First-principles data

* isolated Sn⁰–Ba⁰ atom pair, lowest-energy electronic solution found, classical scattering integral over the repulsive part of the pair potential, energy as E$_{CM}$: scalar-relativistic Hartree-Fock (remark: not checked against measurements) diffusion cross section at 100 eV 6.25 Å², diffusion cross section at 300 eV 3.85 Å², diffusion cross section at 1000 eV 2.15 Å², diffusion cross section at 3000 eV 1.14 Å²
* AlCl3 adsorbed on Si(100)-(2×1), with one H on each dimer atom, coverage 0.85 per nm², intact: RPBE-D3//r²SCAN+rVV10 (remark: not checked against measurements; counts from the monomer, though the vapour can be largely dimers) electronic adsorption energy ΔE$_{ads}$, exothermic negative -0.66 eV
* OH⁻-induced splitting of SiH(GeH$_3$)(SiH$_3$)-GeH$_3$ (SiGe model cluster) at its Si–Ge bond under aqueous conditions, 3 additional explicit water molecules, 1 M etchant, direct pathway without adduct formation: ωB97M-V/C-PCM//B3LYP-D4 (remark: this method missed its lab check; ωB97M-V's barriers for Ge and SiGe are far above those from measured etch rates) Δ‡G at 25 °C (greatest increase from the reactants or any preceding local minimum) 64.5 kJ/mol, log₁₀(k$_{TST}$/s⁻¹) per bond (25 °C, [etchant] = 1 M) 1.5
* gaseous RuH2(CO)2, name: dicarbonyldihydridoruthenium: ωB97M-V//ωB97X-D3(BJ) ground-state 2S + 1 value 1
* monoclinic hafnia (space group P2$_1$/c, No. 14), point defect Ir$_{i}$, charge -1, atom: O with 1 Ir at 2.00 Å and 3 Hf at 2.13 to 2.21 Å, 2.0 Å from the defect: r²SCAN ΔSCF (remark: such values missed their lab check) ΔE$_B$(O 1s) relative to the same site in the perfect lattice 0.52 eV, O 1s core-level binding energy shift relative to the average over O sites in the perfect crystal 0.28 eV, initial-state O 1s binding-energy shift with respect to the corresponding site in the pristine crystal 0.75 eV, core-hole screening component of the oxygen 1s XPS chemical shift vs. the same crystallographic site in the defect-free crystal -0.23 eV
* initially clean Ru(0001) with 4.0 Cl atoms added per nm², recoil ejection of Cl from the surface, outward normal impulse on an outermost chlorine atom bound to the surface via 3 ruthenium neighbors, 0.76 nm² simulation cell at 0 K: PBEsol on r²SCAN geometries (remark: the same calculation in r2SCAN missed its lab check on differences between elements' cohesive energies) unrelaxed removal energy of neutral Cl (all atoms fixed) 4.28 eV
* amorphous In-Ga-Zn oxide (In:Ga:Zn = 1:1:2), 12 O atoms (those within 4 Å of the defect) at an O vacancy (charge 0; the missing O was bonded to 1 In, 1 Ga and 2 Zn; nearest metals Zn at 1.8 Å, Ga at 2.1 Å, In at 2.5 Å, Zn at 2.6 Å and Zn at 2.9 Å): r2SCAN (remark: not checked against measurements; a learned potential made the glass) mean O 1s ΔBE (initial state, same atoms, defective minus defect-free) 0.03 eV
* alpha-quartz SiO2 (space group P3221), interstitial Fe, charge +1, spin 3/2, about C2 symmetry, nucleus: O with 2 Si at 1.64 to 1.65 Å and 1 Fe at 2.11 Å, 2.11 Å from the atom with the most spin, mean of 2 alike: PBEsol on HSE06 geometries isotropic ¹⁷O hyperfine constant A$_{iso}$ -6.81 MHz, b(¹⁷O) in A∥ = a + 2b -1.21 MHz, quadrupolar coupling constant χ of oxygen-17 -4.52 MHz, N↑ − N↓ in the atom's Voronoi cell 0.032 electrons
* wurtzite AlN (space group P63mc), vacancy of Al next to interstitial H, charge +1, spin 3/2, about Cs symmetry, nucleus: Al with 4 N at 1.87 to 1.90 Å, 1.9 Å from the atom with the most spin, mean of 2 alike: r²SCAN on HSE06 geometries (remark: a state with opposed spins is lower; the ground state is unsure; the isotropic part lacks core polarization) isotropic component of the aluminum-27 hyperfine interaction -9.04 MHz, ²⁷Al anisotropic hyperfine constant b (A∥ = a + 2b) 0.38 MHz
* Si$_3$H$_8$(ads) on HfSi(210) (Si-term., b < c < a): r²SCAN+rVV10//rev-vdW-DF2 (remark: the same calculation in rev-vdW-DF2 missed its lab check; an adsorbate has partly split) adsorbate binding energy (negative = attractive) -2.62 eV, reaction energy of formation from gaseous SiH$_4$ and gaseous H$_2$ -2.43 eV
* InF$_3$(01$\bar{1}$2), ligand transfer F* + SiCl4 → Cl* + SiFCl3, which hands Cl to a top In atom (originally bonded to 6 F), in-plane supercell area: 1.17 nm2: rev-vdW-DF2//r²SCAN+rVV10 (remark: r2SCAN+rVV10 missed its lab check on barriers) energy barrier from the adsorbed state 0.34 eV, E$_{TS}$ relative to the separated reactants 0.00 eV, reverse barrier from the adsorbed products 0.91 eV, effective barrier including desorption, defined as the largest rise from any state to a later state 0.34 eV
* β-silicon nitride (space group P6$_3$/m, No. 176), (B$_{Si}$ + O$_{N}$) complex, charge 0, Cs symmetry, local vibrational mode: the only one, mainly a stretch of N-B: r2SCAN (remark: may lie within the host's longitudinal optical band) harmonic wavenumber 1162 cm-1, harmonic LVM frequency for ¹⁰B instead of ¹¹B at the defect B site 1190 cm-1, ν̃_harm (¹⁴N → ¹⁵N at an N 1.47 Å from the defect B) 1153 cm-1
* electron-induced dipolar dissociation of gaseous Co(CO)(NO)(PH$_3$) into Co(CO)(PH$_3$)⁺ and NO⁻: r²SCAN-D4//ωB97X-D3(BJ) (remark: not checked against measurements) thermochemical onset at 0 K 8.65 eV
* Ge–Si bond oxidation by peracetic acid in water (GeHF$_2$–SiH$_3$ cluster model of SiGe), alternative path (not the lowest found) via multi-step oxidation, 3 extra explicit waters, 1 M etchant: ωB97M-V/C-PCM//B3LYP-D4 (remark: this method missed its lab check; ωB97M-V's barriers for Ge and SiGe are far above those from measured etch rates) Δ‡G at 25 °C (greatest increase from the reactants or any preceding local minimum) 93.9 kJ/mol
* CH$_2$CCHCHCHCHCHCH on Al-terminated θ-CuAl$_2$(001): r²SCAN+rVV10//rev-vdW-DF2 (remark: the same calculation in rev-vdW-DF2 missed its lab check) reaction energy of formation from gaseous CH$_4$ and gaseous H$_2$ 8.83 eV
* hydroxylated α-Al2O3(0001), with 15.3 bridging OH per nm², band of the Al-O stretch of OH bonded to two Al (the lower in wavenumber of 2 such; 2 modes per cell) at the reacting site after the step O-H* + MoOCl4 → O-MoOCl3* + HCl, 1.4 nm² cell: rev-vdW-DF2 (remark: the product may have lower forms) ⟨d⟩ of the stretching bonds 1.813 Å